Calculated properties

formula & case & functional & remark & result \\
\hline
diffusion of the Si self-interstitial along the coincidence interface of B20 CoSi(001) with TiN(001) & surface cell ratio 4:9, misorientation 0°, ε1 = -2.4% and ε2 = -2.4% in TiN & RPBE & the same calculation in r2SCAN missed its lab check; an idealized interface; not relaxed in its magnetic state; the interface was relaxed in a higher electronic state & migration barrier along [100] 1.92 eV; migration barrier along [010] 1.59 eV \\
diffusion of the pair of substitutional Cl and a vacancy on Al sites in bulk L12 Al3Sc & - & r²SCAN & not checked against measurements & barrier to migration 1.60 eV \\